First-principles data

- clean TiN(100) surface, C atom (bonded to 2 H and 2 C; one of 2 alike) of intact adsorbed (benzene)(1,3-cyclohexadiene)ruthenium, coverage 0.86 × 10¹⁴ cm⁻²: r²SCAN on r²SCAN+rVV10 geometries (remark: partly dissociated, with a bond stretched by over 18%) initial-state Bader charge of C (no core hole) 0.07 e
- beta-gallia, Ag_Ga, at the Ga site with 6 O neighbors (average distance 2.00 Å), spin moment 0 μB in the +2 charge state and 1 μB in the +1 charge state: r2SCAN meta-GGA (remark: one charge would lose its carrier to a band; from an extrapolated curve; such values missed their lab check) reorganisation energy λ for q = +2, starting at the q = +1 equilibrium geometry 0.58 eV, Huang–Rhys factor in charge state +2, starting from the geometry of charge state +1 12
- clean RuAl(110) surface, C atom (bonded to 3 H and C) of intact adsorbed HNEtMe, coverage 1.00 × 10¹⁴ cm⁻²: RPBE ΔSCF on r²SCAN+rVV10 geometries (remark: not checked against measurements) core-level C 1s binding-energy shift (relative to C bonded to 3 H and C in gaseous HNEtMe, after adding the adsorbate-free surface's work function) -1.08 eV
- tetragonal (P42/nmc) ZrO2 with Y on 12.5% of the cation sites and compensating vacancies on 3.12% of the O sites, stress-free, one quasi-random Zr28Y4O62 cell: DFT-LDA average ion-clamped dielectric constant ε_∞ 5.40
- the reaction ScHI2* + H* → ScI2* + H2* on Al/Sc-terminated Al3Sc(111): optB88-vdW//rev-vdW-DF2 (remark: the same calculation in rev-vdW-DF2 missed its lab check; the saddle is only one stage's, and another may be higher; DFT didn't follow the whole path) reaction barrier referenced to the separately adsorbed reactants 0.83 eV
- amorphous phase of InGaZnO4 (3 K/ps quench), O atom (neighbours Zn at 2.14 Å (which has 4 O), In at 2.28 Å (6 O), In at 2.30 Å (6 O), In at 2.33 Å (6 O), In at 2.42 Å (6 O)), quenched structure 4, no defects, broadening of 1 eV, energy axis shifted so the ZnO peak matches experiment: LAK with a full core hole on r²SCAN geometries (remark: not checked against measurements; a learned potential made the glass) cross-section at the top of the only O K-edge NEXAFS peak 1.45 Mb
- CH3 adsorbed on Mo(110) with a precoverage of 2.7 CH2CHCH2 nm⁻², cell cross-section 1.12 nm^2: rev-vdW-DF2 smallest bond length between C of the adsorbate and Mo of the surface 2.30 Å, d_C–H of the adsorbed species 1.12 Å
- MgO (Fm-3m), C on O's site, charge +4, C relaxed off the site, like an interstitial beside a vacancy, no free-carrier scattering: HSE06 (partly with r²SCAN force constants) + T-matrix and Boltzmann transport (remark: the same calculation in r2SCAN missed its lab check on dopants that give free carriers; the defect's scattering is probably a little low) defect concentration giving Δκ_L/κ_L,0 = −10% at room temperature 1.3e+19 per cm³, defect concentration giving Δκ_L/κ_L,0 = −50% at room temperature 1.7e+20 per cm³
- amorphous indium gallium zinc oxide with an atomic ratio of In:Ga:Zn = 1:2:1, O atom (bonded to 1 In, 1 Ga and 1 Zn; 2.76 Å from the defect) at an O vacancy (charge 0; the missing O was bonded to 3 In; nearest metals In at 1.8 Å, In at 2.0 Å, In at 2.6 Å, Ga at 3.4 Å and Ga at 4.0 Å): r2SCAN meta-GGA (remark: not checked against measurements; a learned potential made the glass; includes a lasting rearrangement of the glass; with the core hole its sign may differ) O 1s BE shift (initial state only) vs. mean O BE of the defect-free film 0.54 eV, O 1s BE shift (initial state only, same atom, defective minus pristine) 0.43 eV
- monoclinic HfO2(010) slab contacted on both sides by TiN(001), with a surplus of 3.7 O atoms nm⁻², N atom (bonded to 1 H at 1.04 Å and 3 Ti at 2.15 to 2.29 Å; bonded to the added H; 2.1 Å into the electrode from the electrode's outer plane) at interstitial H (2.7 Å into the electrode from the electrode's outer plane) in a stack: LAK ΔSCF on r²SCAN geometries (remark: atoms' shifts narrowly missed their lab check; one small model of the interface) BE(N 1s) from the Fermi level after calibration against a single measured line 397.76 eV, N 1s XPS peak shift on the binding-energy scale, measured from the mean position inside the defect-free electrode 0.66 eV
- Sr-doped tetragonal (P42/nmc) HfO2 with Sr on 3.12% of cation sites and compensating vacancies on 1.56% of O sites, on a (111) polar-phase template at +1% epitaxial strain, in its own energetically favored orientation, one Hf31SrO63 quasirandom configuration: r²SCAN+rVV10 (remark: the tetragonal cell is distorted, and is tetragonal only on average) volumetric mass density 10.261 g/cm^3, effective polar phonon frequency ω_eff 261 cm⁻¹
- Mo3Al (Pm-3n), interstitial H, under 1 bar of H2, if no compound forms: r²SCAN+rVV10 on rescaled r²SCAN geometries (remark: not checked against measurements) log₁₀ solubility of H (H/host atomic ratio) at 100 °C -9.6, log₁₀ solubility of H (H/host atomic ratio) at 400 °C -6.7, log₁₀ solubility of H (H/host atomic ratio) at 800 °C -5.3
- a-HfO2 with a surface OH coverage of 6.7 per nm², reaction O-[C3H9Si]* + Hf(NMe2)4 → O-Hf(NMe2)3* + [C3H9Si]NMe2 (Hf(NMe2)4 = tetrakis(dimethylamido)hafnium) at a full inhibitor layer of (dimethylamino)trimethylsilane (bound by SiMe3(NMe2) + H* → SiC3H9* + C2H7N; 2.5 per nm²), less one molecule per cell,, at a gas pressure of 10 Pa, in a 1.19 nm² simulation cell: transition-state theory on HSE06-D3(BJ)//r²SCAN+rVV10 (remark: not checked against measurements; from a constrained structure, not a true saddle; one patch of a glass that a learned potential made; other bonds change too; with estimated vibrations) log10 of the site-normalized net reaction rate in s⁻¹ at 150 °C, with competing channels neglected -15.9, log10 of the site-normalized net reaction rate in s⁻¹ at 250 °C, with competing channels neglected -14.3, log10 of the site-normalized net reaction rate in s⁻¹ at 350 °C, with competing channels neglected -13.2
- tetragonal titanium trialuminide (I4/mmm), F at a vacancy trap on the Al sublattice, lowest-energy Al site, F coordinated by 2 Ti and 2 Al: PBEsol on rescaled r²SCAN geometries (remark: not checked against measurements) binding energy of interstitial fluorine to the vacancy excluding ZPE (positive for attraction) 1.80 eV, F–vacancy binding energy (relative to interstitial F, positive for attraction, with r2SCAN ZPE correction) 1.82 eV
- distorted cubic TaN(100) without adsorbates, C atom (in CH3; bonded to 3 H, and to Ta of the surface; one of 2 alike) of reacted InMe3 (split into CH3In (on Ta) and 2 × CH3 (on Ta)), coverage 0.65 × 10¹⁴ cm⁻²: RPBE ΔSCF on r²SCAN+rVV10 geometries (remark: not checked against measurements; the thin slab distorts; the surface is metastable, as it has a lower form; the slab is probably too thin, so it may be 0.4 eV off; other products may be lower) C 1s core-level shift relative to C bonded to 3 H and In in gas-phase InMe3, with the work function of the adsorbate-free surface added -2.43 eV
- hydroxylated α-Al2O3(0001) termination with 15.3 μ-OH/nm², C atom (in CH3Al; bonded to 3 H and Al) of the adsorbed product of the step O-H* + O-AlMe2* → (O)2AlMe* + CH4 (earlier: AlMe3 monomer binds at O-H and loses Me as CH4), coverage 0.73 × 10¹⁴ cm⁻²: PBEsol ΔSCF on r²SCAN+rVV10 geometries (remark: its lab check passed, but had no case like this; the product may have lower forms) C 1s core ionization energy (relative to the vacuum level of the surface with no adsorbate, calibrated using one experimental peak) 288.20 eV
- tetragonal copper dialuminide (I4/mcm), Mo_Al, chemical potentials bounded by the elemental phases or spontaneous vacancy formation, competing compounds not considered: r2SCAN meta-GGA (remark: not checked against measurements) solution energy of Mo under Cu-rich conditions, relative to bulk Mo 0.45 eV, solution energy of Mo under Al-rich conditions, relative to bulk Mo 0.69 eV
- gas-phase dissociative ionization e⁻ + SnH3(SiMe3) → SnH2(SiMe3)⁺ + H + 2 e⁻: ωB97M-V//ωB97X-D3(BJ) (remark: not checked against measurements) thermodynamic threshold (T = 0 K) 9.70 eV
- wurtzite AlN with Zn on 8.33% of the cation sites and O on 8.33% of the anion sites, σ = 0, single SQS configuration, Al44Zn4N44O4: HSE06 hybrid DFT (remark: the same calculation in r2SCAN+rVV10 missed its lab check) high-frequency relative permittivity ε_∞ perpendicular to c 4.11, out-of-plane optical dielectric constant (parallel to c) 4.28
- initially bare CoSi2(111), ending in a Si-Co-Si trilayer, after adsorbing 16.4 H per nm², 1.10 nm^2 surface supercell: r²SCAN+rVV10 (remark: from a provisional projection) mean H-Co ICOHP (added H bonded to 1 Co and 1 Si) -1.59 eV, mean H-Co bond order ICOBI (added H bonded to 1 Co and 1 Si) 0.23, mean H-Si ICOHP (added H bonded to 1 Co and 1 Si) -3.94 eV, mean H-Si bond order ICOBI (added H bonded to 1 Co and 1 Si) 0.49
- amorphous In-Ga oxide (In:Ga = 1:1), O atom (bonded to 3 In and 1 Ga; 2.99 Å from the defect) at an O vacancy (charge +2; the missing O was bonded to 1 In and 2 Ga; nearest metals Ga at 1.8 Å, In at 2.3 Å, Ga at 2.7 Å, Ga at 2.8 Å and In at 3.2 Å): r2SCAN meta-GGA (remark: such values missed their lab check; a learned potential made the glass; includes a lasting rearrangement of the glass) ¹⁷O QCC (C_Q) 2.18 MHz, electric field gradient asymmetry parameter 0.88
- electron-induced dipolar dissociation of gaseous Sn(OH)2 into Sn(OH)⁺ and OH⁻: CCSD(T)//ωB97X-D3(BJ) (remark: not checked against measurements) thermodynamic threshold (T = 0 K) 9.08 eV
- SiF2I* → SiFI* + F* on the Si-terminated tetragonal WSi2(112) surface: rev-vdW-DF2 (remark: this method missed its lab check) activation energy (E_a) relative to the adsorbed reactant state 0.35 eV
- decomposition of surface-bound CH3NCH to CH3NC* and H* on Ru/Si-terminated CsCl-type RuSi (110): optB88-vdW//rev-vdW-DF2 (remark: the same calculation in rev-vdW-DF2 missed its lab check) activation energy (E_a) relative to the adsorbed reactant state 1.05 eV